Relaxed structures from a DFT study of these cases:
- Hf on Ga's site with added H near the interface of amorphous Al2O3 on β-Ga2O3(-201)
- Hf on Ga's site near the interface of amorphous Al2O3 on β-Ga2O3(-201)

They can include metastable forms and reference structures, such as a clean host or a free molecule. Learned potentials proposed many of the starting structures, and made any amorphous part.

A periodic cell (Al48Ga59HHfO162, charge +2), relaxed in r2SCAN:
271
Lattice="10.5862 0 0 0.3246 10.5813 0 0 0 25.3893" pbc="T T T"
Al 0.458 9.94 0.015
Ga 5.971 8.68 0.121
Ga 3.679 6.66 0.194
Ga 9.881 2.262 0.334
Ga 7.826 0.141 0.409
Ga 1.689 4.241 0.428
O 3.373 4.863 0.83
O 5.443 6.945 0.795
O 0.982 2.685 1.099
O 0.389 5.518 1.073
O 7.595 9.082 1.055
O 4.764 9.954 1.1
O 9.588 0.472 1.183
O 3.884 1.915 1.235
O 6.209 4.017 1.159
O 8.381 6.13 1.159
O 6.654 1.426 1.274
O 2.617 7.684 1.284
O 10.483 8.491 1.304
O 1.849 10.433 1.306
O 8.825 3.377 1.425
Ga 6.46 5.88 2.002
Ga 4.343 3.758 2.069
Ga 3.213 9.281 2.134
Ga 2.084 1.603 2.214
Ga 1.031 7.18 2.209
Ga 8.69 8.018 2.173
Ga 5.077 0.787 2.398
Ga 7.274 2.891 2.466
Ga 9.388 4.941 2.461
Ga 10.845 10.109 2.611
O 4.944 5.304 3.133
O 2.78 3.202 3.177
O 9.89 6.711 3.249
O 7.126 7.346 3.166
O 3.322 0.387 3.285
O 5.514 2.521 3.333
O 7.673 4.627 3.359
O 2.05 6.036 3.421
O 4.281 8.211 3.412
O 1.492 8.828 3.389
O 0.64 1.065 3.493
O 9.272 9.433 3.465
O 6.447 10.261 3.526
O 8.312 1.778 3.63
O 10.517 3.939 3.587
Ga 3.766 6.513 3.872
Ga 1.664 4.354 4.045
Ga 5.989 8.532 3.988
Ga 7.8 0.093 4.125
Ga 10.016 2.259 4.114
Ga 3.195 0.527 5.124
Ga 9.752 6.886 5.102
Ga 5.398 2.628 5.172
Ga 7.583 4.752 5.189
Ga 1.38 8.961 5.21
O 4.887 0.96 5.737
O 9.267 5.22 5.747
O 0.834 7.299 5.748
O 7.056 3.103 5.82
O 3.645 6.632 5.816
O 3.052 9.453 5.76
O 1.512 4.497 5.926
O 8.603 8.043 5.947
O 5.856 8.694 5.891
O 7.688 0.251 5.981
O 2.079 1.723 5.958
O 9.883 2.391 5.979
O 4.261 3.824 5.962
O 6.432 5.927 5.975
O 10.802 10.162 5.985
Ga 4.804 5.434 6.798
Ga 10.321 4.143 6.945
Ga 1.887 6.246 6.923
Ga 7.065 7.478 6.947
Ga 4.093 8.368 6.91
Ga 6.257 10.454 6.936
Ga 0.513 1.142 6.95
Ga 8.137 1.998 6.969
Ga 2.697 3.243 6.955
Ga 9.23 9.585 6.954
O 3.139 5.028 7.945
O 5.273 7.101 7.944
O 9.326 0.773 7.989
O 6.587 1.411 8.003
O 0.938 2.914 7.977
O 8.766 3.537 8.008
O 0.37 5.654 8.014
O 2.531 7.78 7.965
O 7.449 9.215 7.977
O 4.726 9.874 7.994
O 1.544 0.098 8.207
O 3.744 2.188 8.227
O 8.094 6.411 8.239
O 10.246 8.531 8.211
O 5.876 4.343 8.393
Ga 1.355 8.998 8.688
Ga 3.243 0.496 8.755
Ga 5.436 2.511 8.834
Ga 7.718 4.732 8.847
Ga 9.797 6.853 8.783
H 5.4 4.831 9.165
Ga 9.177 0.933 9.835
Ga 0.768 3.054 9.823
Ga 2.963 5.097 9.786
Ga 5.22 7.281 9.787
Ga 7.335 9.393 9.828
O 4.72 5.54 10.299
O 0.285 1.381 10.392
O 2.479 3.451 10.387
O 6.88 7.701 10.409
O 9.017 9.834 10.399
O 5.861 0.029 10.598
O 3.116 0.625 10.631
O 8.019 2.133 10.621
O 10.176 4.235 10.607
O 1.811 6.263 10.614
O 4.07 8.448 10.606
O 1.215 9.143 10.569
O 5.296 2.777 10.669
O 7.473 4.897 10.687
O 9.695 7.003 10.668
Ga 1.326 0.351 11.621
Ga 6.499 1.538 11.679
Ga 3.526 2.414 11.658
Ga 8.654 3.641 11.687
Ga 0.19 5.71 11.694
Ga 7.888 6.647 11.709
Hf 2.441 7.859 11.675
Ga 10.019 8.78 11.654
Ga 4.685 10.052 11.664
Ga 5.718 4.517 11.761
O 1.978 1.844 12.63
O 4.121 3.969 12.637
O 10.703 10.298 12.607
O 4.733 1.182 12.722
O 6.316 6.082 12.675
O 8.509 8.187 12.663
O 2.876 9.666 12.702
O 7.534 0.444 12.835
O 9.721 2.575 12.83
O 6.93 3.302 12.76
O 1.306 4.692 12.838
O 9.112 5.422 12.774
O 0.669 7.565 12.822
O 5.684 8.91 12.83
O 3.535 6.777 12.987
Ga 9.226 0.902 13.383
Ga 0.812 3.018 13.42
Ga 2.972 5.094 13.52
Ga 5.219 7.273 13.534
Ga 7.363 9.367 13.452
Al 4.663 1.225 14.547
Al 2.783 9.779 14.491
Al 6.89 3.393 14.582
Al 9.13 5.515 14.618
Al 0.546 7.663 14.665
O 4.454 10.163 14.94
O 6.293 1.767 14.994
O 1.28 0.301 15.141
O 8.554 3.89 15.064
O 0.184 5.981 15.113
O 9.078 0.997 15.202
O 0.738 2.965 15.238
O 5.663 4.555 15.217
O 2.161 8.264 15.172
O 2.879 5.061 15.305
O 7.993 6.696 15.309
O 7.252 9.505 15.276
O 3.518 2.334 15.355
O 5.326 7.386 15.353
O 9.966 8.782 15.416
Al 1.842 1.752 16.041
Al 6.435 6.089 15.973
Al 7.287 0.704 16.149
Al 4.064 3.902 16.14
Al 9.627 2.763 16.237
Al 5.554 9.076 16.202
Al 10.479 10.382 16.21
Al 1.343 5.157 16.479
Al 8.448 8.313 16.463
O 7.95 2.3 17.04
Al 2.333 8.329 17.008
O 5.628 0.156 17.062
O 0.1 1.409 17.136
O 10.457 4.196 17.202
O 1.481 6.797 17.335
O 3.943 9.074 17.266
O 8.708 10.226 17.255
O 6.943 5.246 17.416
O 6.739 8.088 17.354
O 1.036 9.497 17.449
O 2.634 4.165 17.45
O 2.599 1.06 17.558
O 5.088 3.523 17.678
O 9.301 7.193 17.709
Al 4.083 0.164 17.939
Al 6.973 3.406 18.12
Al 1.068 0.458 18.308
Al 8.225 5.93 18.394
Al 3.801 4.112 18.748
Al 0.318 7.408 18.709
Al 7.783 0.518 18.863
Al 10.212 4.088 18.942
O 8.461 4.237 19.011
Al 6.618 8.254 19.139
O 6.623 1.901 19.169
O 10.691 5.738 19.563
O 2.099 7.903 19.6
O 4.367 0.441 19.68
O 4.167 5.562 19.666
O 7.48 6.794 19.737
O 4.913 8.335 19.719
O 7.538 9.616 19.727
O 9.149 0.676 19.901
O 0.471 2.852 19.857
O 10.296 8.578 19.927
O 1.171 0.163 19.968
O 3.486 2.926 20.012
Al 3.597 7.173 20.127
Al 5.213 2.059 20.29
Al 1.939 3.054 20.831
Al 4.408 9.707 20.806
Al 10.531 1.262 20.919
Al 1.228 9.096 20.855
Al 9.058 9.587 20.885
O 5.814 3.716 20.963
Al 5.028 5.294 21.343
Al 0.324 5.81 21.314
Al 7.984 6.482 21.412
O 1.661 4.647 21.671
O 9.242 5.228 21.849
O 4.08 6.854 21.81
O 2.909 9.41 21.77
O 8.646 8.02 21.933
O 10.6 10.226 21.933
O 5.401 1.469 21.984
O 1.568 1.809 21.962
O 0.911 7.317 21.996
O 6.403 6.231 22.087
O 5.536 9.31 22.098
O 9.495 2.2 22.241
O 8.143 10.537 22.325
Al 6.159 0.061 22.751
Al 5.608 3.132 22.762
O 4.29 4.4 22.767
Al 5.48 7.632 22.832
Al 8.892 3.725 22.899
Al 9.256 0.641 23.216
Al 2.649 4.75 23.168
O 7.193 3.702 23.49
Al 3.1 9.4 23.558
Al 1.739 1.71 23.683
Al 0.977 7.364 23.73
Al 8.623 8.286 23.679
O 6.916 7.955 24.002
O 3.055 0.52 24.104
O 2.063 3.397 24.154
O 2.185 6.119 24.221
O 9.864 7.035 24.24
O 4.263 8.145 24.198
O 1.523 8.944 24.266
O 0.235 1.024 24.366
O 5.27 2.418 24.411
O 9.752 4.128 24.421
O 9.404 9.725 24.413
O 6.208 10.496 24.511
O 8.256 1.672 24.683
Al 4.489 0.971 25.135
Al 6.821 2.881 25.135
Al 9.576 5.651 25.288

A periodic cell (Al48Ga59HHfO162, charge +2), relaxed in HSE06:
271
Lattice="10.5862 0 0 0.3246 10.5813 0 0 0 25.3893" pbc="T T T"
Al 0.481 9.929 0.012
Ga 5.993 8.684 0.116
Ga 3.692 6.659 0.206
Ga 9.888 2.248 0.345
Ga 7.84 0.147 0.413
Ga 1.698 4.232 0.431
O 3.383 4.859 0.802
O 5.463 6.943 0.762
O 7.622 9.081 1.025
O 0.996 2.667 1.066
O 0.419 5.519 1.053
O 8.417 6.139 1.139
O 4.779 9.957 1.093
O 9.604 0.466 1.161
O 3.894 1.911 1.231
O 6.212 4.021 1.154
O 6.666 1.438 1.252
O 2.627 7.691 1.273
O 10.502 8.491 1.294
O 1.859 10.426 1.301
O 8.814 3.381 1.391
Ga 6.458 5.885 2.001
Ga 4.346 3.764 2.066
Ga 3.226 9.278 2.14
Ga 2.086 1.601 2.216
Ga 1.05 7.187 2.219
Ga 8.704 8.021 2.166
Ga 5.075 0.794 2.404
Ga 9.383 4.948 2.446
Ga 7.274 2.9 2.467
Ga 10.852 10.109 2.606
O 2.765 3.216 3.141
O 4.939 5.314 3.108
O 7.125 7.36 3.131
O 9.901 6.715 3.242
O 3.322 0.385 3.283
O 5.512 2.522 3.322
O 7.675 4.638 3.34
O 2.073 6.039 3.422
O 4.289 8.193 3.411
O 1.492 8.832 3.389
O 9.268 9.45 3.438
O 0.63 1.077 3.469
O 6.457 10.258 3.503
O 8.325 1.771 3.593
O 10.519 3.935 3.553
Ga 3.785 6.5 3.93
Ga 1.658 4.362 4.04
Ga 5.993 8.534 3.986
Ga 7.8 0.102 4.127
Ga 10.013 2.268 4.118
Ga 3.198 0.51 5.132
Ga 9.762 6.878 5.104
Ga 5.388 2.635 5.17
Ga 7.571 4.76 5.181
Ga 1.384 8.95 5.216
O 4.889 0.957 5.713
O 7.072 3.086 5.748
O 9.266 5.212 5.72
O 0.846 7.287 5.74
O 3.058 9.434 5.752
O 4.24 3.823 5.937
O 1.501 4.486 5.914
O 6.424 5.943 5.945
O 3.67 6.601 5.855
O 8.615 8.043 5.938
O 5.862 8.698 5.881
O 7.687 0.252 5.975
O 2.072 1.705 5.952
O 9.876 2.388 5.975
O 10.807 10.15 5.991
Ga 0.502 1.142 6.945
Ga 2.685 3.24 6.933
Ga 4.861 5.369 6.903
Ga 1.901 6.23 6.927
Ga 7.06 7.482 6.923
Ga 4.099 8.345 6.914
Ga 9.222 9.588 6.947
Ga 6.25 10.474 6.945
Ga 8.107 2.022 6.984
Ga 10.293 4.144 6.956
O 9.311 0.777 7.982
O 6.548 1.436 7.99
O 0.918 2.908 7.969
O 8.734 3.567 7.997
O 3.11 5.013 7.955
O 0.35 5.659 7.993
O 5.277 7.114 7.952
O 2.522 7.779 7.964
O 7.445 9.224 7.97
O 4.712 9.883 7.972
O 1.535 0.098 8.211
O 3.716 2.197 8.217
O 5.873 4.332 8.237
O 8.071 6.427 8.225
O 10.233 8.529 8.215
Ga 3.242 0.506 8.739
Ga 1.346 8.995 8.671
Ga 5.41 2.635 8.763
Ga 7.578 4.75 8.774
Ga 9.772 6.843 8.764
Ga 9.177 0.909 9.822
Ga 0.772 3.03 9.81
Ga 3.004 5.062 9.79
Ga 5.229 7.215 9.789
Ga 7.332 9.366 9.815
O 0.279 1.363 10.393
O 2.469 3.433 10.403
O 6.874 7.688 10.425
O 9.01 9.816 10.4
O 4.622 5.616 10.473
O 3.111 0.602 10.625
O 8.021 2.097 10.619
O 5.283 2.763 10.644
O 10.187 4.196 10.623
O 1.804 6.22 10.631
O 4.088 8.428 10.619
O 1.224 9.115 10.569
O 6.195 10.571 10.616
O 7.463 4.885 10.659
O 9.689 6.983 10.659
Ga 1.321 0.325 11.608
Ga 6.486 1.527 11.637
Ga 3.524 2.387 11.642
Ga 8.634 3.62 11.636
Hf 2.457 7.824 11.635
Ga 10.015 8.757 11.639
Ga 4.682 10.029 11.641
Ga 5.698 4.508 11.681
Ga 0.186 5.681 11.666
Ga 7.889 6.62 11.692
O 1.968 1.814 12.632
O 10.691 10.283 12.6
O 4.717 1.159 12.719
O 6.914 3.292 12.728
O 4.127 3.926 12.651
O 6.33 6.046 12.688
O 8.507 8.171 12.667
O 2.868 9.637 12.706
O 7.509 0.445 12.841
O 9.686 2.571 12.829
O 9.112 5.416 12.769
O 0.658 7.559 12.814
O 1.285 4.682 12.86
O 5.664 8.904 12.854
O 3.492 6.794 13.085
Ga 9.207 0.892 13.359
Ga 0.788 2.996 13.378
Ga 7.352 9.361 13.421
Ga 2.97 5.047 13.489
Ga 5.236 7.245 13.498
Al 4.651 1.231 14.53
Al 6.857 3.391 14.53
Al 2.796 9.78 14.476
Al 9.101 5.496 14.596
Al 0.461 7.645 14.619
H 2.8 7.428 14.946
O 6.277 1.771 14.991
O 4.438 10.17 14.968
O 8.515 3.885 15.068
O 10.734 5.988 15.136
O 2.184 8.167 15.087
O 1.263 0.216 15.169
O 9.073 0.974 15.189
O 0.708 2.901 15.199
O 5.625 4.54 15.205
O 2.847 5.095 15.294
O 7.959 6.679 15.295
O 5.288 7.383 15.345
O 7.247 9.486 15.263
O 3.491 2.334 15.35
O 9.97 8.767 15.442
Al 6.395 6.068 15.936
Al 1.817 1.714 16.007
Al 7.29 0.697 16.123
Al 4.034 3.907 16.139
Al 9.62 2.745 16.195
Al 5.537 9.081 16.212
Al 10.473 10.369 16.23
Al 8.386 8.315 16.408
Al 1.338 5.199 16.504
O 5.628 0.162 17.048
O 7.953 2.269 17.036
O 0.083 1.421 17.117
O 10.483 4.189 17.185
O 8.708 10.216 17.238
O 6.722 8.102 17.349
O 3.945 9.102 17.327
O 6.854 5.233 17.402
O 1.409 6.857 17.4
O 2.668 4.267 17.469
O 1.04 9.552 17.501
O 2.584 1.098 17.554
O 5.069 3.479 17.673
O 9.185 7.149 17.669
Al 2.358 8.371 17.675
Al 4.09 0.219 17.929
Al 6.946 3.367 18.082
Al 1.043 0.541 18.326
Al 8.122 5.892 18.374
Al 10.672 7.329 18.64
Al 7.819 0.532 18.838
Al 3.832 4.134 18.76
Al 10.193 4.076 18.916
O 8.439 4.222 18.951
Al 6.675 8.276 19.131
O 6.639 1.893 19.167
O 2.348 8.059 19.491
O 10.653 5.732 19.555
O 4.378 0.466 19.672
O 4.225 5.579 19.679
O 7.494 6.793 19.737
O 5.01 8.359 19.749
O 7.611 9.619 19.709
O 0.481 2.86 19.835
O 9.198 0.677 19.866
O 10.378 8.552 19.884
O 1.205 0.194 19.971
O 3.497 2.95 20.015
Al 3.729 7.196 20.163
Al 5.236 2.069 20.296
Al 1.946 3.065 20.823
Al 1.274 9.134 20.841
Al 4.45 9.736 20.808
Al 10.546 1.274 20.931
Al 9.098 9.597 20.877
O 5.837 3.71 20.969
Al 0.33 5.81 21.308
Al 5.065 5.283 21.369
Al 8.007 6.483 21.414
O 1.673 4.658 21.654
O 9.256 5.223 21.834
O 4.128 6.854 21.831
O 2.945 9.414 21.757
O 0.978 7.326 21.93
O 8.696 8.018 21.903
O 10.622 10.214 21.9
O 5.432 1.465 21.977
O 1.567 1.828 21.959
O 6.434 6.234 22.093
O 5.564 9.326 22.099
O 9.503 2.195 22.231
O 8.175 10.531 22.312
Al 6.194 0.065 22.761
Al 5.627 3.12 22.774
O 4.302 4.386 22.759
Al 5.519 7.65 22.842
Al 8.903 3.72 22.91
Al 9.274 0.642 23.228
Al 2.663 4.751 23.162
O 7.208 3.691 23.492
Al 3.138 9.413 23.556
Al 1.751 1.717 23.684
Al 1.021 7.377 23.683
Al 8.661 8.294 23.657
O 6.956 7.973 23.98
O 3.077 0.535 24.09
O 2.066 3.408 24.14
O 2.222 6.14 24.18
O 9.91 7.036 24.191
O 4.298 8.166 24.187
O 1.552 8.952 24.235
O 0.252 1.018 24.347
O 5.293 2.409 24.41
O 9.769 4.149 24.402
O 9.44 9.721 24.392
O 6.228 10.496 24.508
O 8.278 1.661 24.665
Al 4.51 0.967 25.145
Al 6.839 2.875 25.152
Al 9.615 5.669 25.273
